Simulation summary

Q: What does r²SCAN+rVV10 give for the band of the Ta-Cl stretch of Cl bonded to Ta (one mode per cell) at the reacting site after the step TaCl5 → TaCl4* + Cl* on uncovered (111) face of iridium (1.0 nm² cell) (remark: the product may have lower forms)?
A: The average length of the stretching bonds is 2.294 angstrom and the k$_∥$ (Cartesian, interatomic, along the bond) is 13.1 eV/Å².

Task: estimate the DFT (PBEsol) result for a single P adatom on Ru(10-10) (remark: the same calculation in r2SCAN+rVV10 missed its lab check on barriers).
Answer: adatom migration barrier for hopping in the most favourable direction 0.680 eV and activation energy for adatom hopping in the second easiest direction 1.246 eV

Q: What does DFT (r2SCAN) give for Hf$_{0.5}$Zr$_{0.5}$O$_2$ in the orthorhombic Pbcn structure with 12.5% Al and 6.25% Mo substitution on the cation sublattice (stress-free, one quasi-random Hf13Zr13Al4Mo2O64 cell) (remark: not checked against measurements)?
A: The pseudocubic lattice parameter, shortest axis is 4.878 angstrom, the intermediate pseudocubic lattice parameter is 5.145 angstrom and the longest pseudocubic lattice parameter is 5.665 angstrom.

Task: estimate the r²SCAN molecular dynamics result for one impact of a neutral 25 eV Ar atom on α-cristobalite SiO$_2$(101), Si–H coverage 4.9 nm⁻² (incident along the normal, aimed at a point 0.1 Å from the highest Si atom, on a line that passes 0.68 Å from H 1.3 Å above the top and 0.10 Å from Si at the top, slab at 0 K, depths below the host's highest atom, negative above it) (remark: one trajectory, not a mean).
Answer: projectile depth after 51.2 fs -1.10 angstrom, projectile depth after 78.4 fs -1.66 angstrom and projectile depth after 103.8 fs -2.24 angstrom

Q: What does hybrid DFT (HSE06) give for B incorporated on the Ga sublattice next to a vacancy on the N sublattice (BGa–VN) in wurtzite gallium mononitride [P6$_3$mc, no. 186] (net spin 0 μB at charge +3 and 1 μB at charge +2) (remark: one charge is never the lowest (negative U); such energies were too low in their lab check)?
A: The E$_{em}$ for electron capture at q = +3 (vertical, if radiative) is 1.27 eV and the E$_{abs}$ for hole photoemission to the valence band from q = +3 (vertical) is 1.94 eV.

Q: What does DD-PBE0 give for H interstitial in an amorphous In-Sb mixed oxide (In:Sb = 5:1 by moles of metal) (Fermi level at the conduction band minimum, against ½H2) (remark: a learned potential made the glass; not checked against measurements)?
A: The standard deviation of the site-dependent formation energy for the charge state q = +1 is 0.26 eV and the width (standard deviation) of the distribution of formation energies over sites for charge -1 (hydride centers only at -1) is 0.19 eV.

Q: What does DFT (r2SCAN) give for Mg incorporated on the Si sublattice next to vanadium incorporated on the Si sublattice in 4H-carborundum [P6$_3$mc, no. 186] (4H polytype, charge +1, Cs symmetry, local vibrational mode: the highest of 4, mostly of atoms other than the defect's Mg, in a phonon gap) (remark: its lab check passed, but had no case like this)?
A: The ω$_{harm}$ is 668 cm⁻¹ and the harmonic frequency with ²⁶Mg replacing ²⁴Mg at the defect's Mg site is 666 cm⁻¹.

Task: estimate the r²SCAN+rVV10 result for a rearranged form of amorphous Al2O3 with OH, after replacing 0.9 OH per nm² by Br (1.11 nm² cell) (remark: a rebuilt layer, which a real surface needn't reach; one patch of a glass that a learned potential made).
Answer: lowest unoccupied eigenvalue of the upper half of the slab, aligned to the vacuum level -2.27 eV